Calculated properties

## amorphous In-Ga oxide (In:Ga = 3:1), O atom (of those within 4 Å) whose 1s level changes most at an O vacancy (charge 0)
r²SCAN with half a core hole results
remark: such values missed their lab check; a learned potential made the glass; some sites may ionize in a larger cell; some sites aren't minima in HSE06; some sites include a lasting rearrangement of the glass
center of gravity of the O K-edge absorption spectrum between 528 and 548 eV (broadened by 1 eV, calibrated against the measured peak of ZnO, highest of 28 sites): 539.35 eV
site-to-site variation (1σ) in the O K-edge XAS centroid energy across 28 sites: 0.44 eV
site-averaged O K-edge NEXAFS centroid for the 10 atoms with a first coordination shell of 2 In and 1 Ga (528–548 eV window, 1 eV broadening, calibrated to the experimental peak position of ZnO): 538.50 eV
site-averaged O K-edge NEXAFS centroid for the 3 atoms with a first coordination shell of 2 In and 2 Ga (528–548 eV window, 1 eV broadening, calibrated to the experimental peak position of ZnO): 538.70 eV
site-averaged O K-edge NEXAFS centroid for the 3 atoms with a first coordination shell of 3 In and 1 Ga (528–548 eV window, 1 eV broadening, calibrated to the experimental peak position of ZnO): 538.21 eV

## RuTi (Pm-3m), Ag on Ti's site
RPBE on r²SCAN geometries results
remark: not checked against measurements; may not be converged with the cell's size
solution energy of Ag relative to bulk Ag and bulk Ti: 2.53 eV

## beta-Ga2O3 (C2/m, No. 12), Ga self-interstitial adjacent to Mg incorporated on the Ga sublattice, q = +1, S = 1/2, 6-fold coordinated Ga site with a mean O–Ga distance of 2.00 Å, approximate C1 symmetry
r²SCAN on HSE06 geometries results
remark: this charge is never the stable one
total gallium spin population: 0.50 electrons
total magnesium spin population: 0.00 electrons
total oxygen spin population: 0.50 electrons

## a free-standing (101) film of 6 cation layers cut from tetragonal (P42/nmc) ZrO2, indexed on a 3.6 × 3.6 × 5.2 Å cell, with 2 H2O taken up on each face, doped with 2 Y for Zr and 1 O vacancy per 45 Å² cell, dopants in the second cation layer
r²SCAN+rVV10 results
remark: not checked against measurements; includes a lasting rearrangement of the host
mean CN_eff(Y): 7.6
average bond length d_avg at the Y site: 2.339 Å
avg. Y partial charge (Bader): 2.26 e
distance between the two closest Y atoms: 3.57 Å
shortest Y–V_O distance: 4.05 Å
average change in the vectors between bonded atoms far from any dopant: 0.02 Å

## bare tetragonal SrTiO3(001), SrO-ended, etch step SF4(g) → F (on 2 Sr) + F (on 3 Sr and 1 Ti) + SF2 (on 2 O and 2 Sr), with the surface's Ti-O, Sr-O and Sr-O parted (SF4 breaking its S-F bond), 1.21 nm² cell
RPBE//r²SCAN+rVV10 results
remark: not checked against measurements
energy of the product relative to the separated reactants: -4.06 eV

## Ge-doped BAs (F-43m, 6.25% of As sites substituted, 2.3×10²¹ cm⁻³), periodically doped with neutral impurities, r2SCAN cell parameters from before doping, excluding SOC
r2SCAN results
remark: not checked against measurements
εv − εF for the undoped host with a jellium background at matched hole concentration: 0.593 eV

## diffusion of Zr along the (10-11)[1-210] symmetric tilt GB in hcp Ru
RPBE results
remark: the same calculation in r2SCAN missed its lab check
Q along [1-210] (formation + migration): 3.47 eV
Q along [10-1-2] (formation + migration): 4.29 eV
activation energy in the easiest direction minus the bulk value: -0.95 eV
Qgb,min − Q_bulk + E_seg: -1.51 eV

## alpha-CaF2, F self-interstitial adjacent to the F self-interstitial, most favourable atomic arrangement for each defect charge
HSE06 results
remark: the spin is unsure; the supercell may bias an open shell's anisotropy; not checked against measurements
minimum dE_f/dε over defect orientations for biaxial tensile strain in the (001) plane, q = +1, EF at the VBM: -166 meV/%
(dE_f/dε_∥)_max over orientations, (001) biaxial strain, tension positive, q = +1, EF = E_VBM: -157 meV/%
strain derivative of the defect formation energy for uniaxial stress along [110] (tensile strain positive), charge state +1, EF at the VBM, minimum over defect orientations: -52 meV/%
max ∂E_form/∂ε for [110] uniaxial stress, tension positive, maximum taken over orientations, charge state q = +1, εF = VBM: -29 meV/%

## clean Ta(110) surface, surface Ta atom (bonded to H and 10 Ta, and to C and Si of the adsorbate; 0.2 Å above the adsorbate-free surface's top heavy atom; one of 2 alike) beside reacted SiMe3Cl (split into C3H9Si (on Ta) and Cl (on Ta)), at a coverage of 0.81/nm²
PBEsol ΔSCF on r²SCAN+rVV10 geometries results
remark: its lab check passed, but had no case like this; other products may be lower
binding energy of the Ta 4f7/2 photoemission line (zero at the Fermi level, calibrated using one measured line): 22.07 eV
EB(Ta 4f7/2) − EB(substrate Ta 4f7/2): 0.50 eV

## a-InGaZnO (In:Ga:Zn = 3:1:1), O atom (bonded to 3 In and 1 Zn; 3.21 Å from the defect) at interstitial H (charge -1; as a hydroxyl; nearest metals Zn at 2.6 Å, In at 2.9 Å, In at 2.9 Å, Ga at 3.0 Å and In at 3.1 Å)
r2SCAN results
remark: not checked against measurements; a learned potential made the glass; it may ionize in a larger cell; metals trap two of the electrons, and in HSE06 such forms are almost never as stable as charge +1; without the cell's charged background, about 0.2 eV higher per unit of positive charge; with the core hole its sign may differ
initial-state O 1s core-level binding energy shift relative to the O average in the defect-free film: 0.50 eV
O 1s binding energy shift without final-state effects, relative to the same atom in the absence of the defect: -0.08 eV

## PH3 adsorbed on bare tetragonal W2N(001), of the β-Mo2N type, coverage 0.68 per nm², reacted: split into P (on W) and 3 × H (on W), 3 P-H bonds opened
r²SCAN+rVV10 results
remark: this method missed its lab check; the surface is metastable, as it has a lower form; other products may be lower
adsorption energy of the reacted state relative to the gas-phase molecule (negative if exothermic): -3.93 eV

## gaseous AsH2(NiPr2), name: (diisopropylamino)arsine
binary-encounter-Bethe (BEB) theory on G0W0 levels//ωB97X-D3(BJ) results
remark: not checked against measurements
total electron impact ionisation cross-section at 70 eV: 25.1 Å²
total electron impact ionisation cross-section at 100 eV: 24.1 Å²
total electron impact ionisation cross-section at 200 eV: 18.8 Å²
total electron impact ionisation cross-section at 500 eV: 10.8 Å²
total electron impact ionisation cross-section at 1000 eV: 6.51 Å²